Computed values

Within PBE0-D3(BJ)//ωB97X-D3(BJ), the gas-phase protolysis Ru(dmpd)2 + N2H4 → Ru(NH2NH)(dmpd) + Hdmpd (Hdmpd: 2,4-dimethyl-1,3-pentadiene, dmpd: 2,4-dimethylpentadienyl) (remark: the same calculation in ωB97M-V missed its lab check on activation energies; the saddle lies below the separated products) is found to have an activation enthalpy at 298 K (from separated reactants, singlet path) of 46.9 kJ/mol.
Within r2SCAN-D4//ωB97X-D3(BJ), Al(C2H5)3 + CH3CH2OH → Al(CH3CH2O)(C2H5)2 + C2H6 (gas-phase protonolysis) (remark: the same calculation in ωB97M-V missed its lab check on activation energies) is found to have an activation enthalpy at 298 K (from separated reactants, singlet path) of -44.4 kJ/mol.
Within PW6B95-D3(BJ)//ωB97X-D3(BJ), WO(CH3O)2Cl2 + CH3OH → WO(CH3O)3Cl + HCl (gas-phase protonolysis) (remark: the same calculation in ωB97M-V missed its lab check on activation energies; the saddle lies below the separated products) is found to have an activation enthalpy at 298 K (from separated reactants, singlet path) of -6.1 kJ/mol.
Within r2SCAN-D4//ωB97X-D3(BJ), the formation of Rh(C2H5)Cl3I from RhCl3 and CH3CH2I by gas-phase oxidative addition (remark: the same calculation in ωB97M-V missed its lab check on activation energies; a ground state's spin is unsure; backside and radical paths weren't searched) is found to have an activation enthalpy at 298 K (from separated reactants, triplet path) of -27.3 kJ/mol.
Within PW6B95-D3(BJ)//ωB97X-D3(BJ), the gas-phase abstraction Cu(iPr-amd) + O → Cu(CH3CH(CH2)NC(CH3)NCH(CH3)CH3) + OH (iPr-amd: N,N'-diisopropylacetamidinate) (remark: the same calculation in ωB97M-V missed its lab check on activation energies; the saddle lies below the separated products) is found to have an activation enthalpy at 298 K (from separated reactants, triplet path) of -200.1 kJ/mol.
the gas-phase protolysis Sc(Me-amd)Cp2 + N2H4 → Sc(Me-amd)(NH2NH)Cp + CpH (Me-amd: N,N'-dimethylacetamidinate) was studied in r2SCAN-D4//ωB97X-D3(BJ) (remark: the same calculation in ωB97M-V missed its lab check on activation energies), where its activation enthalpy at 298 K (from separated reactants, singlet path) equals 69.2 kJ/mol.
SiH2I2 + PH3 → PH2SiH2I + HI (gas-phase protonolysis) was studied in PBE0-D3(BJ)//ωB97X-D3(BJ) (remark: the same calculation in ωB97M-V missed its lab check on activation energies), where its activation enthalpy at 298 K (from separated reactants, singlet path) equals 81.5 kJ/mol.
the vapor-phase ligand metathesis of SiH2I2 with SiF4 giving SiHFI2 and SiHF3 was studied in ωB97M-V//ωB97X-D3(BJ) (remark: not checked against measurements), where its activation enthalpy at 298 K (from separated reactants, singlet path) equals 171.2 kJ/mol.
Within CCSD(T)//ωB97X-D3(BJ), Al(C2H5)F2 + HF → AlF3 + C2H6 (gas-phase protonolysis) (remark: the same calculation in ωB97M-V missed its lab check on activation energies) is found to have an activation enthalpy at 298 K (from separated reactants, singlet path) of -19.5 kJ/mol.